DFT results

Task: estimate the PBE result for Tl6SbI3 in Fm-3m, cubic.
Answer: density 4.92 g/cm^3, decomposition energy ΔEd (compound minus competing phases) 331 meV atom⁻¹ and energy of cohesion 1.95 eV/atom

Task: estimate the PBEsol result for intermetallic Ac3Pt in P-3m1, trigonal.
Answer: density 9.39 g/cm^3 and DOS at EF 1.33 per eV per atom

Task: estimate the r2SCAN result for the thallium zinc iodide Tl2ZnI4 in P21, monoclinic.
Answer: density 5.69 g/cm^3, decomposition energy ΔEd (compound minus competing phases) -9 meV atom⁻¹ and energy of cohesion 2.27 eV/atom

Q: What does r2SCAN give for the barium silver arsenide BaAg2As2 in I4/mmm, tetragonal?
A: The density is 7.09 g/cm^3, the decomposition energy ΔEd (compound minus competing phases) is 17 meV atom⁻¹, the energy of cohesion is 3.28 eV/atom and the DOS at EF is 0.31 per eV per atom.

Q: What does r2SCAN+rVV10 give for the cesium calcium bromide Cs3Ca2Br7 in I4/mmm, tetragonal?
A: The density is 3.74 g/cm^3, the decomposition energy ΔEd (compound minus competing phases) is 3 meV atom⁻¹ and the energy of cohesion is 3.65 eV/atom.

Q: What does r2SCAN give for Zr2CuSb3 in P-4m2?
A: The density is 7.63 g/cm^3, the decomposition energy ΔEd (compound minus competing phases) is 65 meV atom⁻¹, the energy of cohesion is 4.35 eV/atom and the DOS at EF is 0.45 per eV per atom.

Task: estimate the rev-vdW-DF2 result for the hafnium telluride HfTe3 in Cmcm, orthorhombic.
Answer: density 8.31 g/cm^3, decomposition energy ΔEd (compound minus competing phases) 195 meV atom⁻¹ and DOS at EF 0.29 per eV per atom

Q: What does r2SCAN give for the lithium thallium gallium oxide LiTl4GaO4 in I-4, tetragonal?
A: The density is 8.39 g/cm^3, the decomposition energy ΔEd (compound minus competing phases) is 112 meV atom⁻¹ and the energy of cohesion is 3.58 eV/atom.

Q: What does r2SCAN give for intermetallic LaPt5 in P6/mmm, hexagonal?
A: The density is 16.52 g/cm^3, the decomposition energy ΔEd (compound minus competing phases) is -109 meV atom⁻¹, the energy of cohesion is 6.22 eV/atom and the DOS at EF is 0.65 per eV per atom.

Task: estimate the PBE result for intermetallic Li2PdZn in F-43m, cubic.
Answer: density 5.41 g/cm^3, decomposition energy ΔEd (compound minus competing phases) -55 meV atom⁻¹, energy of cohesion 2.45 eV/atom and DOS at EF 0.32 per eV per atom

Task: estimate the r2SCAN result for Hf3Zr3TcSb2 in P-62m.
Answer: density 9.87 g/cm^3, energy of cohesion 5.85 eV/atom and DOS at EF 0.858 per eV per atom

Q: What does PBE give for the potassium silver arsenide KAg2As4 in I4/mmm, tetragonal?
A: The density is 4.81 g/cm^3, the decomposition energy ΔEd (compound minus competing phases) is 122 meV atom⁻¹, the energy of cohesion is 2.61 eV/atom and the DOS at EF is 0.36 per eV per atom.

Task: estimate the r2SCAN result for AuSbTe in C2/m, monoclinic.
Answer: density 9.34 g/cm^3, decomposition energy ΔEd (compound minus competing phases) 35 meV atom⁻¹, energy of cohesion 2.85 eV/atom and DOS at EF 0.28 per eV per atom

Q: What does r2SCAN give for intermetallic TaVTc2 in Fm-3m, cubic?
A: The density is 11.98 g/cm^3, the decomposition energy ΔEd (compound minus competing phases) is 49 meV atom⁻¹, the energy of cohesion is 6.75 eV/atom and the DOS at EF is 0.31 per eV per atom.

Q: What does r2SCAN+rVV10 give for TlSiH2Br in P21/m, monoclinic?
A: The density is 4.56 g/cm^3, the decomposition energy ΔEd (compound minus competing phases) is 64 meV atom⁻¹ and the energy of cohesion is 2.98 eV/atom.

Task: estimate the r2SCAN result for the cesium aluminum oxide CsAlO2 in Immm, orthorhombic.
Answer: density 3.88 g/cm^3, decomposition energy ΔEd (compound minus competing phases) 157 meV atom⁻¹ and energy of cohesion 5.10 eV/atom

Task: estimate the r2SCAN result for intermetallic Ca3MgPd in Pm-3m, cubic.
Answer: density 2.42 g/cm^3, decomposition energy ΔEd (compound minus competing phases) 132 meV atom⁻¹, energy of cohesion 2.66 eV/atom and DOS at EF 0.61 per eV per atom

Task: estimate the r2SCAN result for the lutetium gallium fluoride LuGaF6 in R-3, rhombohedral.
Answer: density 5.14 g/cm^3 and energy of cohesion 5.18 eV/atom

Q: What does r2SCAN give for C15 HfFe2 in Fd-3m?
A: The density is 11.09 g/cm^3, the decomposition energy ΔEd (compound minus competing phases) is -119 meV atom⁻¹, the energy of cohesion is 5.49 eV/atom and the DOS at EF is 0.47 per eV per atom.

Q: What does r2SCAN give for the sodium palladium chloride Na2PdCl4 in I4/m, tetragonal (non-spin-polarized)?
A: The density is 2.84 g/cm^3.

Measurements on NaSbO3 (brizziite, R-3) find a density of 4.82 g/cm³ (specific gravity).
Task: estimate the r2SCAN result for NaSbO3 in R-3c.
Answer: density 5.60 g/cm^3, decomposition energy ΔEd (compound minus competing phases) 61 meV atom⁻¹ and energy of cohesion 4.16 eV/atom

Q: What does r2SCAN give for Ti2Nd2O5Se2 in Cmmm, orthorhombic?
A: The density is 5.12 g/cm^3 and the decomposition energy ΔEd (compound minus competing phases) is 28 meV atom⁻¹.

Q: What does PBE give for intermetallic BaZn2 in Imma, orthorhombic?
A: The density is 5.58 g/cm^3, the decomposition energy ΔEd (compound minus competing phases) is -3 meV atom⁻¹, the energy of cohesion is 1.57 eV/atom and the DOS at EF is 0.58 per eV per atom.

Task: estimate the r2SCAN result for Li4Cd3ZnP4 in Pmn21.
Answer: density 4.30 g/cm^3, decomposition energy ΔEd (compound minus competing phases) 69 meV atom⁻¹ and energy of cohesion 2.57 eV/atom